- fcc Ag (111)/tetragonal Zr3GeO8 (101) stack: r2SCAN+rVV10 with HSE06 band edges (remark: this method failed a lab check: a barrier's change between two metals on one substrate) electron barrier 2.27 eV, hole barrier 3.45 eV
- η′-Cu6Sn5 (110)/cubic TiN (100) junction: r2SCAN+rVV10 work of separation 1.31 J/m², shortest distance across 1.94 Å, contact potential 1.61 eV
- fcc Au (100)/rock-salt MgO (100) stack: r2SCAN+rVV10 with HSE06 band edges (remark: this method failed a lab check: a barrier's change between two metals on one substrate) electron barrier 3.65 eV, hole barrier 3.04 eV
- Ru3Cr/ZrO2 stack: DFT (r2SCAN) (remark: a learned potential made the glass) work function of the parted electrode 4.41 eV, unrelaxed work of separation 2.40 J/m²
- Mo3Si/Ge (111) contact: r2SCAN with HSE06 band edges electron barrier 0.671 eV, hole barrier -0.0181 eV
- β′-TaRu (101)/cubic InSb (100) stack: r2SCAN+rVV10 with HSE06 band edges (remark: this method failed a lab check: a barrier's change between two metals on one substrate) electron barrier 0.00888 eV, hole barrier 0.0799 eV
- cubic HfO2 (110) covered by cubic CdSe (110), lattice match 2: r2SCAN+rVV10 with HSE06 band edges valence offset (film less substrate) 1.93 eV, conduction offset (film less substrate) -2.11 eV
- La2Hf2O7 pyrochlore: DFT (r2SCAN) formation energy -3.85 eV per atom
- Ru(0001) on Ta2O5(111) (B-type pentoxide structure): r2SCAN+rVV10 (remark: this method failed a lab check: a work of adhesion's change between two substrates) work of separation 1.58 J/m², work of adhesion (at most twice the metal's surface energy) 1.58 J/m², contact angle 121 degrees
- D03 LaMg3 (100)/chalcopyrite CaGeN2 (001) junction: r2SCAN+rVV10 (remark: this method failed a lab check: work of separation) work of separation 2.61 J/m²
- fcc Al (111)/zinc-blende ZnTe (110) junction: r2SCAN+rVV10 (remark: this method failed a lab check: work of separation) work of separation 0.477 J/m²
- tetragonal TiH2 (101)/zircon-type GdVO4 (110) junction: r2SCAN+rVV10 (remark: this method failed a lab check: work of separation) work of separation 1.11 J/m²